PBEsol run on wurtzite-structure ZnS with 4.17% of its cation sites occupied by Mg, 0 GPa, one Zn46Mg2S48 quasirandom supercell, lowest of the unconstrained ferroelectric switching paths found, 48 formula units (remark: not checked against measurements) finished: energy barrier for polarization reversal = 77.0 meV per formula unit
binary-encounter-Bethe (BEB) theory on G0W0 levels//ωB97X-D3(BJ) run on gaseous P(OEt)2, name: diethoxophosphorus (remark: not checked against measurements) finished: total electron impact ionisation cross-section at 8 eV = 0.0558 Å², total electron impact ionisation cross-section at 10 eV = 0.330 Å², total electron impact ionisation cross-section at 12 eV = 0.789 Å², total electron impact ionisation cross-section at 15 eV = 2.37 Å², total electron impact ionisation cross-section at 20 eV = 6.24 Å², total electron impact ionisation cross-section at 30 eV = 12.2 Å²
harmonic transition-state theory on optB88-vdW//rev-vdW-DF2 run on Al(CH3)2Cl* dissociation to Al(CH3)2* and Cl* on the Al/Ni-terminated NiAl(110) surface at a preadsorbed CO coverage of 8.5 nm⁻², cell cross-section 0.94 nm^2 (remark: the same calculation in rev-vdW-DF2 missed its lab check on clean surfaces' barriers; the saddle has no imaginary mode on a rigid slab; any barrier to entering the layer is left out; may be too fast, as any rise to the separated fragments isn't counted) finished: log₁₀ of the reaction probability per gas-surface collision at 300 °C, without blocking by the layer = -2.4
r²SCAN ΔSCF run on TiN(111)/Hf0.5Zr0.5O2 (orthorhombic)/TiN(111) + 5.6 O/nm², Ti atom (bonded to 5 N at 2.04 to 2.15 Å and 1 O at 2.23 Å; bonded to the added O; 2.3 Å into the electrode from the electrode's outer plane that the polarization points towards) at O on N's site (3.5 Å into the electrode from the electrode's outer plane that the polarization points towards) in a stack (remark: atoms' shifts narrowly missed their lab check; one small model of the interface; the oxide has a head-to-head domain wall) finished: Ti 2p3/2 CEBE (zero at EF, scale calibrated to one measured line) = 455.07 eV, ΔEB(Ti 2p) relative to the electrode-interior average without the defect = -0.08 eV
r2SCAN run on InAlP2 in P-4m2, Zn_i center finished: distance between Zn and its nearest neighbor Al in the 0 charge state = 2.53 Å
HSE06 run on Si, Au_Si–Se_Si pair, charge 0, spin 1/2, about Cs symmetry, nucleus: Si with 4 Si at 2.32 to 2.36 Å, 3.84 Å from the atom with the most spin, mean of 2 alike (remark: sensitive to the k-mesh; the isotropic part lacks core polarization) finished: isotropic part of the ²⁹Si hyperfine tensor = -19.8 MHz, anisotropic ²⁹Si hyperfine constant b (A∥ = a + 2b) = -2.53 MHz
PBEsol ΔSCF on r²SCAN+rVV10 geometries run on (111) facet of In2O3 in the bixbyite structure, hydroxylated to 3.4 bridging OH per nm², O atom (in C5HF6O2; bonded to C, and to In of the surface; accepting an H bond from O; one of 2 alike) of reacted hexafluoroacetylacetone (enol) (split into C5HF6O2 (on In) and H (on O)), adsorbed at a surface density of 0.56 × 10¹⁴ per cm² (remark: its lab check passed, but had no case like this; other products may be lower) finished: O 1s binding energy (referenced to the vacuum level of the adsorbate-free surface, calibrated to one measured line) = 536.36 eV, binding energy offset of the oxygen 1s photoemission peak from the substrate's own peak = 2.30 eV
r²SCAN+rVV10 run on (110)-oriented CuBr surface, reaction CuCl* → Cu vacancy + CuCl(g) at a top Cu atom (originally bonded to 3 Br), 1.78 nm^2 surface supercell (remark: not checked against measurements; the whole slab distorted, so it may not be the real surface) finished: energy required for desorption of the etch product = 2.94 eV
r²SCAN+rVV10 run on germanium (100) surface in the 2×1 reconstruction with one hydrogen atom at each end of every dimer, etch step (*Ge)2(*GeH)GeH + H2O(g) + H2O(g) → (*Ge)2GeH(OH) + *GeH2 + H2O(g) (H2O breaking the Ge-Ge dimer bond, with a second H2O as the proton's relay), supercell cross-section 1.28 nm² (remark: not checked against measurements) finished: energy change on co-adsorbing the two unreacted molecules (negative means bound) = -0.68 eV
HSE06 on r²SCAN geometries run on amorphous oxide of Ga and Zn in the atomic ratio 5:1, Ga atom (bonded to 5 O; to 4 O without the defect; 2.33 Å from the defect) at an O vacancy holding one H (charge +1; as H on metal; the missing O was bonded to 3 Ga; nearest metals Ga at 1.6 Å, Ga at 1.9 Å, Ga at 2.3 Å, Ga at 3.2 Å and Ga at 3.6 Å) (remark: such values missed their lab check; a learned potential made the glass; includes a lasting rearrangement of the glass) finished: ⁷¹Ga QCC (C_Q) = 20.8 MHz
LDA on r²SCAN+rVV10 geometries run on polar o-phase (Pca21) Hf0.5Zr0.5O2 (011) film with 8 layers of metal ions and vacuum on both sides, spontaneous polarization along c, Hf/Zr/Hf/Zr plane sequence, top and bottom surfaces each with 3 H2O added per 37 Å² (remark: the same calculation in r2SCAN+rVV10 missed its lab check; includes the effect of the field from its faces' net charge; the bare film is only metastable) finished: adsorption energy per H2O relative to the bare film (negative if favorable) = -1.738 eV
r2SCAN run on HfB2 in P6/mmm, Ni on Hf's site (remark: not checked against measurements; may not be converged with the cell's size) finished: heat of solution of nickel (references: bulk Ni and bulk Hf) = 4.40 eV
rev-vdW-DF2 run on the reaction Rh(cod)(Cp)* → Rh(Cp)* + cod* on Rh(211) precovered with 11.2 H per nm², 1.78 nm² cell, cod: 1,5-cyclooctadiene (remark: this method missed its lab check on clean surfaces' barriers; DFT didn't follow the whole path; the clean surface's value is doubtful) finished: change in apparent activation energy relative to the clean surface, both measured from the gas phase = 2.11 eV
r²SCAN molecular dynamics run on (0001)-oriented 4H-SiC surface bearing one H per top Si atom, recoil ejection of SiH from the surface, kick 50° from the outward normal at a random open azimuth to the group SiH as a whole, which has 3 Si-C bonds to the surface and whose Si lies 1.49 Å below the highest atom, 0.98 nm² cell at 0 K, one trajectory after a recoil of 14.91 eV finished: Δr_max of the slab atoms as the ejected SiH comes clear = 0.27 Å
r²SCAN on a learned potential's geometries run on one additional H atom incorporated in an amorphous Ti42C17N41 matrix, averaged over cells (remark: a learned potential made the glass) finished: average hop distance along the lowest-barrier percolating path = 1.8 Å
ωB97M-V//ωB97X-D3(BJ) run on the gas-phase dissociation Cr(CO)4(CNMe)⁻ → Cr(CO)4⁻ + CNMe, CNMe: methyl isocyanide (remark: not checked against measurements) finished: reaction energy for dissociation at 0 K = 1.56 eV
r2SCAN run on TaSi2 in P6222, free-standing 1 nm diameter [0001] nanowire, 36 atoms per repeat, as Ta12Si24 (remark: partly reconstructed from the ideal cut) finished: electronic density of states at the Fermi energy, N(EF) = 0.229 states/(eV atom)
r2SCAN run on α-quartz GeO2 in P3121, Hf on Ge's site next to P on Ge's site, charge +1, C1 symmetry, atom: the defect's P, with 4 O as neighbours finished: largest principal self-force constant with all other atoms frozen = 69.3 eV/Å², on-site force constant along the intermediate principal axis (all other atoms fixed) = 59.8 eV/Å², self-force constant along the softest principal axis with the rest of the lattice frozen = 59.0 eV/Å²
HSE06 (relaxed in HSE06) run on O vacancy filled by one H in amorphous In-Si-Zn oxide, In:Si:Zn atomic ratio 3:1:2, Fermi energy set to the CBM, with respect to ½O2 and ½H2 (remark: a learned potential made the glass; not checked against measurements) finished: formation energy spread (1σ) over sites at charge +1 = 0.33 eV
PBEsol on r²SCAN geometries run on extra Mn atom in porous organosilicate glass (SiCOH) with two methyl groups to three Si, charge 0 e, most stable site in each amorphous cell, cell-averaged (remark: not checked against measurements; the glass is a bond-switching model) finished: E_sol (ref. bulk Mn) = 3.41 eV, incorporation energy relative to an isolated Mn atom = -1.14 eV
r2SCAN run on a-In–Ga–Zn–O with cation ratio In:Ga:Zn = 1:4:1, O atom (bonded to 3 In and 1 Ga at 1.91 to 2.41 Å), defect-free, melt-quenched sample 4 (remark: such values missed their lab check; a learned potential made the glass) finished: C_Q (e²qQ/h) of ¹⁷O = -2.11 MHz, quadrupole asymmetry parameter η = 0.33
LAK on r²SCAN geometries run on amorphous oxide of In and Ga in the atomic ratio 2:1, Ga atom (bonded to 4 O; to 5 O without the defect; 2.08 Å from the defect) at an O vacancy (charge +2; the missing O was bonded to 2 In and 1 Ga; nearest metals Ga at 2.1 Å, In at 2.3 Å, In at 2.4 Å, In at 3.4 Å and In at 3.6 Å) (remark: such values missed their lab check; a learned potential made the glass) finished: ⁷¹Ga QCC (C_Q) = 14.3 MHz
r2SCAN run on a Ga dangling bond (backed by three As) with Mg in place of the Ga near the interface of Al2O3 on In0.5Ga0.5As(110), 0.8 Å into the In0.5Ga0.5As from interface 2, the lower (110) face of In0.5Ga0.5As against Al2O3 (remark: one site in one model; shallow levels aren't counted) finished: thermodynamically stable charge state for all Fermi levels in the In0.5Ga0.5As gap = 0.00 e
RPBE//rev-vdW-DF2 run on the reaction CH3OH* → CH2OH* + H* on Mo(321) precovered with 1.8 acac per nm², 1.67 nm² cell, acac: acetylacetonate (remark: the layer has a lower arrangement that the search missed; the clean surface's cell may differ in width) finished: change in apparent activation energy relative to the clean surface, both measured from the gas phase = 0.12 eV
rev-vdW-DF2 run on solid Ir2(cod)2Cl2, molecular lattice, primitive orthorhombic, sp. gr. Pbca, Z = 8 finished: shortest intermolecular d(Ir···C) = 3.83 Å
PBEsol ΔSCF on r²SCAN+rVV10 geometries run on F/a-HfO2 at 6.7 F atoms nm⁻², Cl atom (bonded to Ti, and to 2 Hf of the surface) of intact adsorbed TiCl4, adsorbed at a surface density of 0.84 × 10¹⁴ per cm² (remark: its lab check passed, but had no case like this; one small patch, and a learned potential made the glass; the surface is metastable, as it has a lower form; a bond of the surface opens) finished: Cl 2p3/2 binding energy (referenced to the vacuum level of the adsorbate-free surface, calibrated to one measured line) = 204.67 eV
RPBE run on normal Si-Si bond close to the SiO2/Si0.25Ge0.75(001) interface, with the Si0.25Ge0.75 relaxed, 0.7 Å into the Si0.25Ge0.75 from interface 2, total charge 0, reaction: Si-Si + NH3 → Si-NH2 + H-Si (remark: one path at one site in one model; an end point may not be fully relaxed; the path dips below its start; not checked against measurements) finished: forward energy barrier = 1.76 eV, total-energy change from initial to final state = -0.23 eV
HSE06 run on rutile (TiO2), Cr_Ti center, charge +1, spin 1/2, about C1 symmetry, nucleus: O with 1 Cr at 1.62 Å and 2 Ti at 2.22 Å, 1.62 Å from the atom with the most spin finished: ¹⁷O A_iso = 12.6 MHz, electron–nuclear dipolar coupling constant T for ¹⁷O (A∥ = A_iso + 2T) = 7.42 MHz, ¹⁷O quadrupole coupling constant = -1.31 MHz, η = 0.35, local spin population from Voronoi analysis = -0.132 electrons, l = 0 projected spin population in the atom's PAW sphere = -0.003 electrons
r²SCAN+rVV10//rev-vdW-DF2 run on surface step Al(CH3)2* + CuCl* → Al(CH3)2Cl* + Cu* on the Al/Cu-terminated (101) surface of θ-CuAl2 (remark: this method puts whole depositions too far uphill) finished: ΔE_rxn (species adsorbed separately) = -0.28 eV
TASK on r²SCAN+rVV10 geometries run on shorted Hf0.5Zr0.5O2-based FeCAP (Pca21 phase, (111) orientation) with Pt(111) electrodes, 6 cation planes thick, ordered alloy, fcc Pt strained to fit the film, abrupt single-domain model, polarization counted from cubic fluorite, with Nb in place of all the outermost cations and 1/2 O added for each outermost cation at its top interface, polarized toward the top interface (remark: not checked against measurements; an electrode reconstructed; rough, as the potential in the film isn't linear; the film became distorted at an interface) finished: normal component of the electric field within the film (negative if directed against the polarisation) = -4.0 MV/cm
HSE06 run on GaAs, Sn_As center, charge 0, spin 1/2, about C1 symmetry, nucleus: As with 4 Ga at 2.43 to 2.46 Å, 4.09 Å from the atom with the most spin (remark: probably depends on the cell's size; sensitive to the k-mesh) finished: arsenic-75 quadrupolar coupling constant CQ = 9.86 MHz, η = 0.75, local spin population from Voronoi analysis = 0.027 electrons, l = 1 component of the spin population in the atom's PAW sphere = 0.015 electrons, d-projected spin magnetization within the atom's PAW sphere = 0.001 electrons
r2SCAN run on H_i in a-In-Y-O (In:Y = 5:1), q = -1, O–H group with O–In = 2.18, 2.36, 2.36 Å and H···O = 2.64 Å to the next O (remark: a learned potential made the glass; this method's wavenumbers just missed their lab check) finished: calculated harmonic O-H stretch frequency = 3643 1/cm, length of the O–H bond = 0.972 Å, net Bader charge of H = 0.57 e